First-principles data

When the (010) facet of SrSO₃ (strontium sulfite) [#11] (10.5 Å slab) is calculated with rVV10 (remark: doubtful: it includes the strain energy of another functional's geometry), the surface energy per unit area is 0.78 J m⁻².
When the (100) surface of Pd8Al2Sb [C2/m] (19.8 Å film) is calculated with SevenNet-l3i5 (machine-learned potential), the surface energy per unit area is 1.52 J m⁻².
When the (100) facet of ordered Cd₀.₅Zn₀.₅O [#33] (8.8 Å slab) is calculated with optPBE-vdW (remark: doubtful: it includes the strain energy of another functional's geometry), the surface energy per unit area is 0.98 J m⁻².
When the (010) facet of CdHgZnSe₃ [#8] (8.4 Å slab) is calculated with SCAN+rVV10 (remark: doubtful: it includes the strain energy of another functional's geometry), the surface energy per unit area is 0.37 J m⁻².
When the (100) facet of ZrAg₂ [#139] (7.0 Å slab) is calculated with HSEsol (remark: doubtful: it includes the strain energy of another functional's geometry), the surface energy per unit area is 1.85 J m⁻².
We ran PBEsol on the (101̄0) facet of Bi₂AsTe [#166] (5.2 Å slab) and found that its surface energy per unit area is 0.32 J m⁻².
When the (101) surface of TaSn2 [I4/mcm] (4.3 Å film) is calculated with PBEsol (remark: doubtful: the cells may differ in a second way, such as a distortion that only some of them made, so their differences needn't come from the stated change), the surface energy per unit area is 1.13 J m⁻².
When the (112̄0) facet of Ti₃CoS₆ [#148] (11.5 Å slab) is calculated with r²SCAN, the surface energy per unit area is 0.70 J m⁻².
When the (101) surface of MnGaSi [I4/mmm] (8.7 Å film) is calculated with HSE06 (remark: doubtful: it includes the strain energy of another functional's geometry), the surface energy per unit area is 0.73 J m⁻².
When the (110) surface of TaMo [P4mm] (4.5 Å film) is calculated with r²SCAN+SOC (remark: doubtful: it includes the strain energy of another functional's geometry), the surface energy per unit area is 2.93 J m⁻².
We ran SevenNet-l3i5 (machine-learned potential) on the (100) surface of SrMnRhGe2 [I-4m2] (4.1 Å film) and found that its surface energy per unit area is 0.98 J m⁻².
When the (010) facet of ScBi₃Se₆ [#11] (4.0 Å slab) is calculated with HSE06 (remark: doubtful: it includes the strain energy of another functional's geometry), the surface energy per unit area is 0.16 J m⁻².
When the (001) facet of ordered Mg₀.₅Zn₀.₅O [#141] (10.6 Å slab) is calculated with SCAN (remark: doubtful: it includes the strain energy of another functional's geometry), the surface energy per unit area is 0.97 J m⁻².
When the (100) facet of CdZn₂Te₃ [#36] (13.1 Å slab) is calculated with r²SCAN+SOC (remark: doubtful: it includes the strain energy of another functional's geometry), the surface energy per unit area is 0.25 J m⁻².
When the (110) facet of Hf₄IrAu [#123] (6.8 Å slab) is calculated with HSE06 (remark: doubtful: it includes the strain energy of another functional's geometry), the surface energy per unit area is 1.97 J m⁻².
When the (11-20) surface of NaTl2CrCl6 [P-3m1] (13.8 Å film) is calculated with PET-OMat-S (machine-learned potential), the surface energy per unit area is 0.07 J m⁻².
When the (001) facet of BaIrIn₂ [#63] (8.1 Å slab) is calculated with r²SCAN, the surface energy per unit area is 0.81 J m⁻².
When the (010) facet of CaH₂F₄ [#70] (12.6 Å slab) is calculated with r²SCAN, the surface energy per unit area is 0.49 J m⁻².
When the (010) surface of Mg6S5Se [C2/m] (16.6 Å film) is calculated with SevenNet-0+D3(BJ) (machine-learned potential), the surface energy per unit area is 1.31 J m⁻².
When the (100) surface of Ag2Zn8Ga [C2/m] (6.7 Å film) is calculated with PET-OMat-S (machine-learned potential), the surface energy per unit area is 0.80 J m⁻².
We ran MS1 on the (001) surface of YPdAl [Pnma] (3.8 Å film) (remark: doubtful: it includes the strain energy of another functional's geometry) and found that its surface energy per unit area is 1.33 J m⁻².
We ran HSE06 on the (101̄0) facet of TiNb₂Ru₃ [#164] (7.6 Å slab) (remark: doubtful: it includes the strain energy of another functional's geometry) and found that its surface energy per unit area is 2.49 J m⁻².
We ran r²SCAN on the (010) surface of Hf2CuGe [P21/m] (5.6 Å film) and found that its surface energy per unit area is 2.06 J m⁻².
When the (100) facet of ordered Mg₀.₅Cd₀.₅S [#33] (10.6 Å slab) is calculated with HSEsol (remark: doubtful: it includes the strain energy of another functional's geometry), the surface energy per unit area is 0.51 J m⁻².
We ran r²SCAN+D3(BJ) on the (10-10) surface of Y3PSe2 [P-3m1] (13.8 Å film) and found that its surface energy per unit area is 1.41 J m⁻².
When the (112̄0) facet of LaAuZnAs₂ [#156] (8.6 Å slab) is calculated with vdW-DF2 (remark: doubtful: it includes the strain energy of another functional's geometry), the surface energy per unit area is 0.57 J m⁻².
We ran HISS on the (100) facet of CaSc₂Zn₉ [#12] (12.8 Å slab) (remark: doubtful: it includes the strain energy of another functional's geometry) and found that its surface energy per unit area is 1.29 J m⁻².
When the (110) facet of LaRhGe [#109] (12.2 Å slab) is calculated with PBEsol, the surface energy per unit area is 1.10 J m⁻².
When the (110) facet of CaY₂Ru [#123] (7.2 Å slab) is calculated with rev-vdW-DF2 (remark: doubtful: it includes the strain energy of another functional's geometry), the surface energy per unit area is 1.03 J m⁻².
We ran PET-OMat-S (machine-learned potential) on the (100) surface of CeRuSi3 [I4mm] (4.1 Å film) and found that its surface energy per unit area is 1.28 J m⁻².
We ran Stillinger-Weber (force field) on the (110) surface of CdHg2Se2Te [Cmc21] (19.8 Å film) and found that its surface energy per unit area is 0.57 J m⁻².
When the (001) facet of Tl₂ZnF₄ [#139] (6.9 Å slab) is calculated with r²SCAN, the surface energy per unit area is 0.11 J m⁻².